Calculated properties

## zinc blende aluminum monophosphide [#216], hydrogen at an interstitial site (H_i), in the q = +1 charge state
GGA-PBEsol results
remark: rough, as an atom is too loosely held to be harmonic; rough, as it relaxed to another structure than r2SCAN's; that move may be an artifact of one k-point
k_stretch(H–P) for the nearest P: 15.5 eV/Å²
k_stretch(H–Al) for the nearest Al: 1.5 eV/Å²
H–P stretching force constant for the 2nd nearest P atom: 0.5 eV/Å²
radial force constant k_r between H and each of the 2nd to 3rd closest neighbouring Al atoms: 0.3 eV/Å²